Calculations on the (110) face of MgTaIrZn [F4̄3m] (film 13.3 angstroms in thickness) with GAM (remark: doubtful: it includes the strain energy of another functional's geometry) yield a surface energy per unit area of 2.11 J/m2. Calculations on Al-site Ga (next to 8 Al, 2 Cu and 2 Ti) in TiAgCuAl₉ [P4mm] (site fraction 1/36) with HSE06 yield a N(E) within ~0.4 eV of EF of 0.321 states/eV per atom. With HSE06, we obtain for a neutral Si vacancy in ZnSiO3 [Pnma] (40-atom cell) (remark: doubtful: the cells may differ in a second way, such as a distortion that only some of them made, so their differences needn't come from the stated change) a calculated maximum gap around the Fermi energy of 5.237 eV and a calculated energy of the lowest unoccupied state relative to the highest occupied state of 0.157 eV. With AM05, we obtain for SrRuCoO₆ [P312] a calculated energy of the lowest unoccupied state relative to the highest occupied state of 0.000 eV.